According to PET-OMat-S (machine-learned potential), the (0 0 1) surface plane of germanium antimonide in No. 225 (8.6 Å thin film) has a surface energy of 0.29 J/m².
At the r2SCAN level, the (110) surface of RhAl3 in P4/mmm (6.1 Å film) (remark: doubtful: it includes the strain energy of another functional's geometry) shows a surface energy of 1.65 J/m².